{"compound": "PdPtCuAg", "space_group": "R3m, rhombohedral", "method": "r2SCAN meta-GGA", "electronic density of states at the Fermi level N(EF) [per eV per atom]": 0.42}
{"compound": "BaLa2Ag", "space_group": "P4mm, tetragonal", "method": "r2SCAN meta-GGA", "electronic density of states at the Fermi level N(EF) [per eV per atom]": 0.86}
{"compound": "Ca2PtGe2", "space_group": "P4/mbm, tetragonal", "method": "r2SCAN meta-GGA", "electronic density of states at the Fermi level N(EF) [per eV per atom]": 0.23}
{"compound": "InGa", "space_group": "C2/m, monoclinic", "method": "r2SCAN meta-GGA", "electronic density of states at the Fermi level N(EF) [per eV per atom]": 0.40}
{"compound": "LaRh2GeBi", "space_group": "P4/nmm, tetragonal", "method": "r2SCAN meta-GGA", "electronic density of states at the Fermi level N(EF) [per eV per atom]": 0.53}
{"compound": "Sc2MgGa", "space_group": "Fm-3m", "method": "r2SCAN meta-GGA", "electronic density of states at the Fermi level N(EF) [per eV per atom]": 0.65}
{"compound": "Mg3NiRu2Sn3", "space_group": "P-62m, hexagonal", "method": "r2SCAN meta-GGA", "electronic density of states at the Fermi level N(EF) [per eV per atom]": 0.44}
{"compound": "La2Ni5Si3", "space_group": "Ibam", "method": "r2SCAN meta-GGA", "electronic density of states at the Fermi level N(EF) [per eV per atom]": 0.71}
{"compound": "Zr2N", "space_group": "P42/mnm", "method": "r2SCAN meta-GGA", "electronic density of states at the Fermi level N(EF) [per eV per atom]": 0.44}
{"compound": "Ti3SbS8", "space_group": "R-3m", "method": "r2SCAN+rVV10", "electronic density of states at the Fermi level N(EF) [per eV per atom]": 0.26}
{"compound": "HfFe2Si2", "space_group": "Pbcm, orthorhombic", "method": "r2SCAN meta-GGA", "electronic density of states at the Fermi level N(EF) [per eV per atom]": 0.49}
{"compound": "RuB4", "space_group": "Pmmn, orthorhombic", "method": "r2SCAN meta-GGA", "electronic density of states at the Fermi level N(EF) [per eV per atom]": 0.053}
{"compound": "AgZn2Te3", "space_group": "Cc, monoclinic", "method": "r2SCAN+rVV10", "electronic density of states at the Fermi level N(EF) [per eV per atom]": 0.44}
{"compound": "Nd5Ir2", "space_group": "C2/c, monoclinic", "method": "r2SCAN meta-GGA", "electronic density of states at the Fermi level N(EF) [per eV per atom]": 0.95}
{"compound": "Cu3Au-type Ag3Au", "method": "r2SCAN meta-GGA", "electronic density of states at the Fermi level N(EF) [per eV per atom]": 0.25}
{"compound": "V4CrFe", "space_group": "P4/mmm, tetragonal", "method": "r2SCAN meta-GGA", "electronic density of states at the Fermi level N(EF) [per eV per atom]": 0.68}
{"compound": "Ca2AgAu", "space_group": "Amm2, orthorhombic", "method": "r2SCAN meta-GGA", "electronic density of states at the Fermi level N(EF) [per eV per atom]": 0.63}
{"compound": "CaCrIn5", "space_group": "P4/mmm, tetragonal", "method": "r2SCAN meta-GGA", "electronic density of states at the Fermi level N(EF) [per eV per atom]": 0.36}
{"compound": "Y4Ni3Ru", "space_group": "P4/mmm, tetragonal", "method": "r2SCAN meta-GGA", "electronic density of states at the Fermi level N(EF) [per eV per atom]": 0.48}
{"compound": "Ba2Pt2In3Sn", "space_group": "Cm", "method": "r2SCAN meta-GGA", "electronic density of states at the Fermi level N(EF) [per eV per atom]": 0.51}
{"compound": "Sc6Co2Zn", "space_group": "Immm, orthorhombic", "method": "r2SCAN meta-GGA", "electronic density of states at the Fermi level N(EF) [per eV per atom]": 1.05}
{"compound": "VMnP2", "space_group": "Pmc21", "method": "r2SCAN meta-GGA", "electronic density of states at the Fermi level N(EF) [per eV per atom]": 0.49}
{"compound": "LaAg4Zn2", "space_group": "I4/mmm, tetragonal", "method": "r2SCAN meta-GGA", "electronic density of states at the Fermi level N(EF) [per eV per atom]": 0.47}
{"compound": "IrPdZnGa", "space_group": "P4mm, tetragonal", "method": "r2SCAN meta-GGA", "electronic density of states at the Fermi level N(EF) [per eV per atom]": 0.24}